Calculated properties

Within vdW-DF-cx, orthorhombic AuBr (space group Cmme, No. 67) is found to have a formation enthalpy of -0.02 eV atom⁻¹. Experimentally, AuBr (phase not stated) has a formation enthalpy of -14 kJ/mol, or -0.0726 eV/atom (298 K).
Within hybrid DFT (HSE06), BaI2·H2O (space group Pnma) is found to have a theoretical direct band gap of 4.66 eV and a theoretical band gap with SOC of 4.32 eV.
RbTl2(IO3)2I (space group Cm) was studied in hybrid DFT (HSE06), where its theoretical electronic band gap equals 2.99 eV.
Within r²SCAN, for the best-conducting or the mean polarisation, D022 Al3Ta is found to have an E_pl of the lowest plasmon mode (best-conducting or average polarization) of 18.04 eV.
Sc2RuBe (space group P4/mmm) was studied in DFT (r2SCAN), where its electrical resistivity of a square nanowire 8 nm wide at room temperature (r2SCAN) equals 25.7 μΩ-cm.
orthorhombic MgTiO5PF (space group P2_12_12_1, No. 19) (compare: mixture) was studied in RPBE, where its RPBE band gap equals 2.87 eV.
Within anisotropic Eliashberg theory in PBEsol, rhombohedral MoTaSc2C4 (space group R-3m, No. 166) is found to have a T_c obtained by solving the anisotropic Eliashberg equations of 11.9 K.
Within r²SCAN+rVV10, Nb2BS MAX phase is found to have a net spin moment of 0.00 Bohr magnetons per atom.
rhombohedral BaGeF6 (space group R-3m, No. 166) was studied in DFT (r2SCAN), where its D_calc equals 4.86 g/cm³, its formation energy with respect to competing phases equals -124 meV/atom and its E_coh equals 4.77 eV atom⁻¹. In experiments on BaGeF6 (R-3m), the density is 4.56 g/cm³.
rhombohedral Au2Ca5Na5O4 (space group R-3m, No. 166) was studied in DFT (r2SCAN), where its formation enthalpy equals -1.67 eV atom⁻¹.
tetragonal ScY2Si2 (space group P4/mbm, No. 127) was studied in r²SCAN+rVV10, where its formation enthalpy equals -0.85 eV atom⁻¹.
Within Boltzmann equation in PET-MAD, on a structure that the potential relaxed and DFT didn't, tetragonal Li2CsPS4 (space group I-42m, No. 121) (temperature: 300) is found to have a wave-like tunneling fraction of κ_L at room temperature from the Boltzmann transport equation with a machine learning potential of 16 %, a 4ph share of the total scattering rate of heat-carrying phonons at room temperature (phonon BTE with an ML potential) of 11 % and a Λ_50 at room temperature (phonon BTE, MLIP) of 8.3 nm.
Within DFT (r2SCAN), monoclinic PbSi2O5 (space group C2, No. 5) is found to have a formation enthalpy of -2.57 eV atom⁻¹.
Within DFT (r2SCAN), orthorhombic Al2CuMo2B2 (space group Cmmm, No. 65) is found to have a net spin moment of 0.00 Bohr magnetons per atom.
tetragonal TiScGe (space group P4/nmm, No. 129) was studied in DFT (PBEsol), where its net spin moment equals 0.00 Bohr magnetons per atom.
Within DFT (r2SCAN), TiPd5Cd2 (space group I4/mmm) is found to have a cell volume per atom of 15.8 Å^3/atom.